When an O atom (bonded to 1 In, 1 Ga and 2 Zn; 3.23 Å from the defect) at interstitial H (charge -1; as a hydroxyl; nearest metals Ga at 2.4 Å, Ga at 2.5 Å, Zn at 2.8 Å, Ga at 2.9 Å and Ga at 3.1 Å) in amorphous form of InGaZnO4 is calculated with r2SCAN (remark: such values missed their lab check; a learned potential made the glass; metals trap two of the electrons, and in HSE06 such forms are almost never as stable as charge +1), the ¹⁷O quadrupolar coupling constant C_Q is 2.05 MHz and the asymmetry parameter of the nuclear quadrupole interaction is 0.79.